At the r²SCAN level, the (11$\bar{2}$0) SrCa$_2$MgSi$_2$O$_8$ surface [P$\bar{3}$] shows a surface energy of 1.08 J/m².